DFT results

At the DFT (r2SCAN) level, EuSiF6 (R-3m, no. 166) shows an average Bader charge of Eu of 1.77 e, an average Bader charge of Si of 3.42 e and an average Bader charge of F of -0.86 e. According to DFT (r2SCAN), Cr8FeCo2CuS16 (R3m, no. 160) has an electron effective mass mn* (density of states) of 4.5 m₀, a NC (300 K) of 2.4e+20 cm⁻³, an energy of the next same-spin conduction band above the lowest conduction band of 0.00 eV, an energy of the opposite-spin conduction band minimum above the CBM of 0.66 eV, an effective mass of a hole (m*h) of 0.76 m₀ and a hole DOS effective mass of 0.98 m₀.